A free-standing 2D crystal of diarsenic trioxide was studied in HSE, where its calculated Eg (direct) equals 5.645 eV.